Computed values

## SbScTi (No. 129)
r2SCAN+rVV10 results
mean energy of a set of vacancies: 1.95 eV

## CoGe4Ni3Zr4 (No. 215)
r2SCAN results
mean energy of a set of vacancies: 2.33 eV

## Ta4MnAl7 (R-3m)
r2SCAN results
mean energy of a set of vacancies: 1.54 eV

## ScNi4Si (Cmmm)
r2SCAN results
mean energy of a set of vacancies: 1.69 eV